First-principles data

Calculations on interstitial O at the asymmetric 48.9° Σ51 (1 -4 0)/(-10 -2 7) grain boundary in bcc Mo (site no. 76 of 121 in order of increasing energy from a machine-learning potential, 0.81 solutes per nm²) with r2SCAN (remark: not checked against measurements; the solute changed the boundary's structure) yield a segregation energy, E_seg = E(segregated) − E(most stable site in bulk Mo) of -1.56 eV.